Calculations on tetragonal NiPd2Ge2Si [#115] ((001) biaxial strain, ε = -1.2%) with PBEsol yield a DOS within ~0.2 eV of EF of 0.293 states/eV per atom, a strain energy of 3.340 meV per atom and a half-trace of the in-plane stress tensor (compression negative) of -3.023 GPa. Calculations on cubic InAgCu2 [#216] with r²SCAN yield a DOS within ~0.2 eV of EF of 0.256 states/eV per atom and a mean magnitude of the group velocity on the Fermi surface of 13.43 10⁵ m/s. Calculations on tetragonal Al2CuRu [#123] with PBEsol yield a DOS within ~0.2 eV of EF of 0.298 states/eV per atom, a mean magnitude of the group velocity on the Fermi surface of 6.697 10⁵ m/s, an arithmetic mean of the Voigt and Reuss shear moduli of 90.87 GPa, a Young's modulus (Voigt–Reuss–Hill average) of 231.6 GPa, a single-crystal elastic constant C11 of 267.5 GPa and a single-crystal elastic constant C12 of 126.1 GPa. Calculations on cubic tantalum [#229] with AM05+SOC yield a DOS within ~0.2 eV of EF of 1.355 states/eV per atom and a mean magnitude of the group velocity on the Fermi surface of 5.935 10⁵ m/s. Calculations on orthorhombic NiTiSi2 [#31] with LDA (VWN) yield a DOS within ~0.2 eV of EF of 0.361 states/eV per atom. With PBEsol, we obtain for OsO2 [P42/mnm] a DOS within ~0.2 eV of EF of 0.483 states/eV per atom, a direction-averaged Drude plasma frequency of 3.411 eV, an ωp (basal plane) of 3.436 eV, a c-axis Drude plasma frequency of 3.362 eV, a ⟨ρλ⟩ (orientational average) of 15.38 10⁻¹⁶ Ω m² and a basal-plane resistivity scaling figure of merit (ρ0λ) of 15.19 10⁻¹⁶ Ω m². Calculations on cubic Co2Mo [#227] with PBEsol yield a DOS within ~0.2 eV of EF of 1.681 states/eV per atom, a spin polarisation in the vicinity of the Fermi level of -17.58 %, an arithmetic mean of the Voigt and Reuss shear moduli of 138.3 GPa, a Young's modulus (Voigt–Reuss–Hill average) of 354.7 GPa, a single-crystal elastic constant C11 of 437.3 GPa and a single-crystal elastic constant C12 of 188.1 GPa. Calculations on orthorhombic SnNbO4 [#65] (at a pressure of 3 GPa) with AM05 yield a DOS within ~0.2 eV of EF of 0.253 states/eV per atom. With PBE, we obtain for tetragonal InAg2SbO5 [#99] a DOS within ~0.2 eV of EF of 0.526 states/eV per atom. With PBEsol, we obtain for BaAg2Al [R-3m] a DOS within ~0.2 eV of EF of 0.551 states/eV per atom and a mean magnitude of the group velocity on the Fermi surface of 5.765 10⁵ m/s. With r²SCAN+rVV10, we obtain for LaFeO3 [R-3c] a DOS within ~0.2 eV of EF of 0.330 states/eV per atom, a spin polarisation in the vicinity of the Fermi level of -41.57 % and a maximum spin magnetic moment on a single atom of 3.548 μ_B. Measurements on LaFeO3 (Pnma) find an ordered moment of 4.6 μB (for Fe). With PBE+D3(BJ), we obtain for trigonal ordered AgGaSe1.5Te0.5 [#156] a DOS within ~0.2 eV of EF of 0.349 states/eV per atom. Calculations on tetragonal molybdenum monoboride (uniaxially strained by +3% along [100]) with PW91 yield a DOS within ~0.2 eV of EF of 0.348 states/eV per atom. Calculations on trigonal Pt2Pd3Ge2Sn3 [#156] with LDA yield a DOS within ~0.2 eV of EF of 0.447 states/eV per atom. With WC, we obtain for simple cubic Bi [Pm-3m] a DOS within ~0.2 eV of EF of 0.578 states/eV per atom and a mean magnitude of the group velocity on the Fermi surface of 16.29 10⁵ m/s. With PBEsol, we obtain for tetragonal Bi4Au2YLa [#99] (uniaxially strained by -1% along [100]) a DOS within ~0.2 eV of EF of 0.398 states/eV per atom, a strain energy of 0.342 meV per atom and a uniaxial stress (tension positive) of -0.519 GPa.